Simulation summary

| Formula | Case | Functional | Remark | Lower limit of log10 of the uptake rate on bare Si over that on Si3N4 (500 °C) | Lower limit of log10 of the uptake rate on bare Si over that on Si3N4 (600 °C) | Upper limit of log10 of the uptake rate on bare Si over that on Si3N4 (500 °C) | Upper limit of log10 of the uptake rate on bare Si over that on Si3N4 (600 °C) |
|---|---|---|---|---|---|---|---|
| bare Si(100), with buckled dimers (p(2×2)) versus amorphous Si3N4 with 4.3 NH2 and 4.3 NH per nm² | initial uptake of BCl3 with no inhibitor, precursor partial pressure 10 Pa | transition-state theory on rev-vdW-DF2//r²SCAN+rVV10 (no better than guessing on published processes) | this method missed its lab check on sticking probabilities; first steps on ideal surfaces, not a film's selectivity; one patch of a glass that a learned potential made; the limits are for a further step that takes 1 s or no time; the slab has a lower form; this approach missed its lab check on selectivity; uptake on bare Si may be too high | -2.7 | -4.2 | 0.0 | 0.0 |